[rVV10] Sn2Te3 (R-3m, no. 166), (0001) biaxial strain, ε = -1.5%: density of states within about 0.2 eV of the Fermi level = 0.507 states/eV per atom, energy relative to the unstrained cell = 1.898 meV/atom, mean in-plane stress, positive in tension = -0.652 GPa